- AuBr in P4_2/ncm: r²SCAN + spin-orbit coupling intrinsic carrier concentration ni at T = 900 K 3.9e+15 cm⁻³
- Ga4Sb3As in P-43m: r²SCAN + spin-orbit coupling (remark: The undoped crystal's own electrons and holes change the coefficient by 10 μV/K or more up to 10¹⁹ per cm³ at 300 K, up to 10¹⁹ at 600 K and up to 10²⁰ at 900 K, and the second set's often at heavier doping and lower temperature too. Those values, of which some even have their sign reversed, hang on the overlap, and on giving electrons and holes the same relaxation time. r2SCAN can close a real gap. HSE06 gives these bands a gap of 0.27 eV) intrinsic carrier concentration ni at T = 300 K 4.3e+18 cm⁻³, intrinsic carrier concentration ni at T = 600 K 9.9e+18 cm⁻³, intrinsic carrier concentration ni at T = 900 K 1.8e+19 cm⁻³
- β-FeSi2: r²SCAN + spin-orbit coupling (remark: The undoped crystal's own electrons and holes change the coefficient by 10 μV/K or more up to 10¹⁹ per cm³ at 900 K, and the second set's often at heavier doping and lower temperature too. Those values hang on the gap, and on giving electrons and holes the same relaxation time. HSE06 gives these bands a gap of 1.60 eV) intrinsic carrier concentration ni at T = 600 K 3.4e+16 cm⁻³, intrinsic carrier concentration ni at T = 900 K 2e+18 cm⁻³
- BaAg2GeSe4 in I222: HSE06 + spin-orbit coupling intrinsic carrier concentration ni at T = 600 K 2.3e+15 cm⁻³, intrinsic carrier concentration ni at T = 900 K 9.4e+16 cm⁻³
- ordered CdTe0.25S0.75 in R3m: HSE06 + spin-orbit coupling intrinsic carrier concentration ni at T = 300 K 3.6e+15 cm⁻³, intrinsic carrier concentration ni at T = 600 K 3.4e+17 cm⁻³, intrinsic carrier concentration ni at T = 900 K 2e+18 cm⁻³
- TlHoS2 in R-3m: r²SCAN + spin-orbit coupling intrinsic carrier concentration ni at T = 900 K 4.8e+15 cm⁻³
- primitive-mixed CuAu Cu2ZnSnS4: HSE06 + spin-orbit coupling intrinsic carrier concentration ni at T = 600 K 3.3e+15 cm⁻³, intrinsic carrier concentration ni at T = 900 K 1.7e+17 cm⁻³
- alpha-GeTe in R3m: r²SCAN + spin-orbit coupling (remark: The undoped crystal's own electrons and holes change the coefficient by 10 μV/K or more up to 10¹⁸ per cm³ at 600 K and up to 10¹⁹ at 900 K, and the second set's often at heavier doping and lower temperature too. Those values hang on the gap, and on giving electrons and holes the same relaxation time. r2SCAN usually makes a gap too narrow. HSE06 gives these bands a gap of 0.61 eV) intrinsic carrier concentration ni at T = 300 K 3.3e+15 cm⁻³, intrinsic carrier concentration ni at T = 600 K 7e+17 cm⁻³, intrinsic carrier concentration ni at T = 900 K 6.4e+18 cm⁻³
- K5Te3 in I4/m: HSE06 + spin-orbit coupling intrinsic carrier concentration ni at T = 600 K 3.6e+17 cm⁻³, intrinsic carrier concentration ni at T = 900 K 5.5e+18 cm⁻³
- Ca2RhTaO6 in P2_1/c: r²SCAN + spin-orbit coupling (remark: The undoped crystal's own electrons and holes change the coefficient by 10 μV/K or more up to 10¹⁸ per cm³ at 900 K, and the second set's often at heavier doping and lower temperature too. Those values hang on the gap, and on giving electrons and holes the same relaxation time. r2SCAN usually makes a gap too narrow. HSE06 gives these bands a gap of 2.93 eV; The holes are so heavy that they may hop rather than move in bands, which the calculation assumes) intrinsic carrier concentration ni at T = 900 K 5.7e+16 cm⁻³
- ordered InAs0.25P0.75 in Amm2: HSE06 + spin-orbit coupling intrinsic carrier concentration ni at T = 600 K 3e+14 cm⁻³, intrinsic carrier concentration ni at T = 900 K 2e+16 cm⁻³
- Mg3HfTi2N6 in C2/m: HSE06 + spin-orbit coupling intrinsic carrier concentration ni at T = 900 K 1e+16 cm⁻³
- Ba2Ca2P2S in I4/mmm: r²SCAN + spin-orbit coupling (remark: The undoped crystal's own electrons and holes change the coefficient by 10 μV/K or more up to 10¹⁹ per cm³ at 900 K, and the second set's often at heavier doping and lower temperature too. Those values hang on the gap, and on giving electrons and holes the same relaxation time. r2SCAN usually makes a gap too narrow. HSE06 gives these bands a gap of 1.13 eV) intrinsic carrier concentration ni at T = 600 K 3.6e+16 cm⁻³, intrinsic carrier concentration ni at T = 900 K 9.5e+17 cm⁻³
- NaCdSb in Pnma: HSE06 + spin-orbit coupling intrinsic carrier concentration ni at T = 300 K 1.1e+15 cm⁻³, intrinsic carrier concentration ni at T = 600 K 2.8e+17 cm⁻³, intrinsic carrier concentration ni at T = 900 K 2.6e+18 cm⁻³
- CuMg2GaSe4 in I-42m: r²SCAN + spin-orbit coupling intrinsic carrier concentration ni at T = 900 K 1.3e+16 cm⁻³
- Zr2Ni2AlSb in I-42d: r²SCAN + spin-orbit coupling (remark: The undoped crystal's own electrons and holes change the coefficient by 10 μV/K or more up to 10¹⁹ per cm³ at 600 K and up to 10²⁰ at 900 K, and the second set's often at heavier doping and lower temperature too. Those values, of which some even have their sign reversed, hang on the gap, and on giving electrons and holes the same relaxation time. HSE06 gives these bands a gap of 0.71 eV) intrinsic carrier concentration ni at T = 600 K 5.5e+17 cm⁻³, intrinsic carrier concentration ni at T = 900 K 1e+19 cm⁻³